r2SCAN+rVV10//rev-vdW-DF2 gives the surface reaction NH3* → NH2* + H* over Ir(211) in the presence of 1.6 adsorbed acac groups per nm² (1.82 nm² cell, acac: acetylacetonate) (remark: the same calculation in rev-vdW-DF2 missed its lab check on clean surfaces' barriers; the layer rearranges into a lower form than its reference; the layer has a lower arrangement that the search missed; counts from the reactant's rearranged layer; the search may have missed a lower arrangement of the layer) an activation energy from the adsorbed reactant of 1.16 eV.

rev-vdW-DF2 predicts that the reaction Si3H8* → SiH3SiH2* + SiH3* on Si-terminated NbSi2(10-12) precovered with 7.8 CH3O per nm² (1.53 nm² cell) (remark: this method missed its lab check on clean surfaces' barriers; the surface itself rearranges; an adsorbed state may be short-lived; it may split as it lands; only an estimate, as no saddle converged) has an activation energy from the adsorbed reactant of 2.63 eV.

r2SCAN+rVV10//rev-vdW-DF2 predicts that CH2C(O)CHC(C)O* dissociation into CH2C(O)CHCO* and C* on Rh(100) (remark: the same calculation in rev-vdW-DF2 missed its lab check) has an activation energy from the adsorbed reactant of 0.89 eV.

r2SCAN+rVV10//rev-vdW-DF2 gives Ni(CO)4* → Ni(CO)3* + CO* on the (111) face of NiSi, Ni/Si-terminated, with 2.6 N(CH3)2 nm⁻² preadsorbed (supercell area of 1.16 nm²) (remark: the same calculation in rev-vdW-DF2 missed its lab check on clean surfaces' barriers; the layer rearranges into a higher form than its reference, and a lower one may exist) an activation energy from the adsorbed reactant of 0.11 eV.

r2SCAN+rVV10//rev-vdW-DF2 predicts that the reaction Al(EtCp)(CH3)* → Al(EtCp)* + CH3* on Al-terminated NiAl(100) (remark: the same calculation in rev-vdW-DF2 missed its lab check; an adsorbate's ring lies on the surface, and has nearly left its metal) has an activation energy from the adsorbed reactant of 0.50 eV.

r2SCAN+rVV10//rev-vdW-DF2 predicts that CCO* → CO* + C* on O/Mo(321) (O precoverage = 18.9 nm⁻²) (supercell area of 1.11 nm²) (remark: the same calculation in rev-vdW-DF2 missed its lab check on clean surfaces' barriers; the surface itself rearranges; the layer rearranges into a lower form than its reference; an adsorbed state may be short-lived; the layer has a lower arrangement that the search missed; counts from the reactant's rearranged layer; may include a further rebuilding of the surface) has an activation energy from the adsorbed reactant of 1.84 eV.

r2SCAN+rVV10//rev-vdW-DF2 predicts that the reaction Ti(N(CH3)2)Cl* → TiCl* + N(CH3)2* on Si/Ti-terminated C54-TiSi2(131) (axes a < b < c) (remark: the same calculation in rev-vdW-DF2 missed its lab check; the saddle has no imaginary mode on a rigid slab) has an activation energy from the adsorbed reactant of 1.45 eV.

RPBE//rev-vdW-DF2 gives COH* → CO* + H*, Al/Cu-terminated θ-CuAl2(101) an activation energy from the adsorbed reactant of 0.55 eV.

rev-vdW-DF2 gives the elementary step Al(CH2CHCH2)(CH3)2* + * → Al(CH2CHCH2)(CH3)* + CH3* on Al-terminated Ni2Al3(10-11) (remark: this method missed its lab check) an activation energy from the adsorbed reactant of 0.34 eV and a saddle-point energy with respect to the gaseous reactant of -1.89 eV.

r2SCAN+rVV10//rev-vdW-DF2 gives SiClCH3(a) → SiCH3(a) + Cl(a) on Ti5Si3(0001)-Si/Ti (remark: the same calculation in rev-vdW-DF2 missed its lab check; run without spin, with rev-vdW-DF2's change with spin added; the program warned about an electronic state; the barrier may be too low, as DFT didn't follow the whole path; the saddle is mainly another motion than the bond's breaking) an activation energy from the adsorbed reactant of 0.23 eV.

optB88-vdW//rev-vdW-DF2 gives the reaction CuO(cod)* → CuO* + cod* on Cu(111) (cod: 1,5-cyclooctadiene) (remark: the same calculation in rev-vdW-DF2 missed its lab check; the saddle has no imaginary mode on a rigid slab) an activation energy from the adsorbed reactant of 1.05 eV.

optB88-vdW//rev-vdW-DF2 gives the reaction Ti(N(CH3)2)2(NH3)Cl2* → Ti(N(CH3)2)2(NH2)Cl2* + H* on N/Ti-terminated TiN(100) (remark: the same calculation in rev-vdW-DF2 missed its lab check) an activation energy from the adsorbed reactant of 1.38 eV.

optB88-vdW//rev-vdW-DF2 gives AlH2I* → AlHI* + H* on the Al-terminated D0₂₃ ZrAl3(110) surface (remark: the same calculation in rev-vdW-DF2 missed its lab check) an activation energy from the adsorbed reactant of 0.38 eV and a saddle-point energy with respect to the gaseous reactant of -1.88 eV.

RPBE//rev-vdW-DF2 predicts that the reaction Ru(CH3CH)Cp(CO)2* → RuCp(CO)2* + CH3CH* on Ru(10-11) (remark: an adsorbate's ring lies on the surface, and has nearly left its metal; a lower path, on which other bonds change too, may exist) has an activation energy from the adsorbed reactant of 0.23 eV.

rev-vdW-DF2 predicts that the reaction Co(iPr-dad)2* → Co(CH3CH(CH3)NCHCNCH(CH3)CH3)(iPr-dad)* + H* on Co/Si-terminated CoSi(100) precovered with 1.9 N(CH3)2 per nm² (1.56 nm² cell, iPr-dad: 1,4-diisopropyl-1,4-diazabutadiene) (remark: this method missed its lab check on clean surfaces' barriers) has an activation energy from the adsorbed reactant of 0.50 eV and a change in apparent activation energy relative to the clean surface, both measured from the gas phase of 0.51 eV.

r2SCAN+rVV10//rev-vdW-DF2 predicts that the decomposition of adsorbed MoF3 to adsorbed MoF2 and adsorbed F on the silicon-terminated (10-11) face of hexagonal MoSi2 (remark: the same calculation in rev-vdW-DF2 missed its lab check; the surface itself rearranges; a bond is so stretched that an adsorbate may be little more than its pieces; the saddle has no imaginary mode on a rigid slab; the path may not begin at the reactant's pose) has an activation energy from the adsorbed reactant of 0.24 eV.